First-principles data

Crystal; Case; Functional; Remark; Result
phosphosilicate glass with one P to eight Si (modelled as Si32P4O74); reaction Si-O + HF → Si-F + H-O of one molecule with one Si-O bond, at one 1.63 Å bond picked for a low transition state, with the attacked Si bonded to 4 O, and the leaving O to 2 Si at an angle of 127° to the bond, at the transition state; r²SCAN+rVV10; the glass is a bond-switching model; "imaginary wavenumber with the rest of the glass held still 489 cm-1; distance from the attacked Si to the leaving O 1.77 Å; distance from the attacked Si to the molecule's F 1.98 Å; distance from the molecule's F to the transferred H 1.15 Å; distance from the leaving O to the transferred H 1.21 Å"
first intermediate in the aqueous cleavage of the Si-O bond of Si(OH)2-O in the ring Si(OH)2O(SiH2O) (a cluster model of strained SiO2) by H3PO4; "3 further explicit waters, etchant at 1 mol/L, associative path; at this point: adduct"; ωB97M-V/SMD//B3LYP-D4; -; "Si-O Wiberg bond order (bond to the leaving group) 0.51; intrinsic atomic orbital charge on the central Si 1.87 e; intrinsic atomic orbital charge on the leaving O -1.08 e"
In-Ga-Zn oxide (amorphous, 1:3:2 metal atomic ratio); "In atom (bonded to 5 O; 4.00 Å from the defect) at an O vacancy (charge +2; the missing O was bonded to 3 Ga; nearest metals Ga at 1.9 Å, Ga at 1.9 Å, Ga at 2.4 Å, Zn at 2.7 Å and Zn at 3.1 Å)"; r2SCAN; "such values missed their lab check, which had only other elements; a learned potential made the glass; the sign means little, as η is near 1"; "quadrupole coupling C_Q of ¹¹⁵In -150 MHz; field-gradient asymmetry η 0.92"
amorphous Al2O3 on amorphous In3GaZn2O8; model's 2 O atoms bonded to two Zn and one Ga in the amorphous In3GaZn2O8 in a stack; PBEsol on HSE06 geometries; "atoms' shifts narrowly missed their lab check; one small model of the interface"; "mean initial-state O 1s binding-energy shift (relative to the mean line inside the amorphous In3GaZn2O8) 0.13 eV; lowest initial-state O 1s binding-energy shift (relative to the mean line inside the amorphous In3GaZn2O8) 0.09 eV; highest initial-state O 1s binding-energy shift (relative to the mean line inside the amorphous In3GaZn2O8) 0.16 eV"